First-principles data

| Formula | Space group | Functional | Rigidity modulus [GPa] | Young's modulus [GPa] |
|---|---|---|---|---|
| orthorhombic Ac<sub>3</sub>Mg<sub>2</sub>Zn<sub>9</sub> | Immm | r2SCAN+rVV10 | 27 | 70 |